Simulation summary

Rh atom occupying an W site in amorphous Ni55W45, averaged over sites by PBEsol on r2SCAN geometries (remark: not checked against measurements; a learned potential made the glass; only 1 site gave a value; sites were chosen for an easy hop of the host's atom) => solute–vacancy binding energy for an adjacent W vacancy (positive = attraction) 0.06 eV, migration barrier into a neighboring W vacancy 0.61 eV
Y atom occupying an W site in amorphous W2N, averaged over sites by PBEsol on r2SCAN geometries (remark: not checked against measurements; a learned potential made the glass; some hops differ from the host atom's; sites were chosen for an easy hop of the host's atom) => solute–vacancy binding energy for an adjacent W vacancy (positive = attraction) 1.22 eV